| Crystal | Space group | System | Method | Remark | Calculated VBM–CBM gap [eV] |
|---|---|---|---|---|---|
| Sr3Mg2Al4 | C2/m, No. 12 | (010)-oriented surface, 7.2-Å-thick slab | HSE06 | - | 0.0 |
| nickel monoselenide | R-3m, No. 166 | two-dimensional (2D) nanosheet, 2 monolayers | HSE06+D3(BJ) | - | 0.0 |
| Ti5NbCo6 | Immm, No. 71 | (001)-oriented surface, 11.7-Å-thick slab | r²SCAN+rVV10 | - | 0.0 |
| Cs2AgAuF6 | I4/mmm, No. 139 | - | PBEsol | doubtful: two programs disagree under PBEsol | 0.1 |
| ordered Cd0.75Zn0.25S | Cm, No. 8 | - | GW (G0W0@HSE06) | - | 2.5 |
| Hf2ZrIn3 | Cmmm, No. 65 | - | optB88-vdW | - | 0.0 |
| MgBe2P2 | P-3m1, No. 164 | - | HSEsol | - | 1.2 |
| Rb2VF2Br4 | I4/mmm, No. 139 | (100)-oriented surface, 11.2-Å-thick slab | HSE06 | doubtful: the step to a band edge, which was taken from another method's bands, may not hold here | 1.9 |